Within PBE+D3(BJ), W2Mo2S7Se in P3m1 is found to have a mean electron effective mass of 0.56 m_e.
HfSn3O8 (hafnium tin oxide) in No. 47 (applied [100]–[001] shear of +1.5%) was studied in rev-vdW-DF2, where its mean electron effective mass equals 0.23 m_e.
Mn2STe in Pm (-0.75% uniaxial strain along [100]) was studied in PBE (remark: doubtful: the gap is so narrow that the bands may be inverted), where its mean electron effective mass equals 2.95 m_e.
Within PW91, Al2AgCuCl8 in P-4 is found to have a mean electron effective mass of 1.11 m_e.
spinel CdIn2O4 in No. 227 was studied in r²SCAN, where its mean electron effective mass equals 0.18 m_e.
cubic CsPbBr3 ([111] axis strained uniaxially by +1.6%) was studied in PBE (remark: doubtful: the result may have an error that comes from the set-up or the analysis), where its mean electron effective mass equals 0.23 m_e.
Ba2ZrTiO6 in P4/mmm (at 16 GPa) was studied in PBE+U, where its mean electron effective mass equals 0.57 m_e.
Within LDA, CdSn2MgO4 (cadmium tin magnesium oxide) in No. 44 is found to have a mean electron effective mass of 2.04 m_e.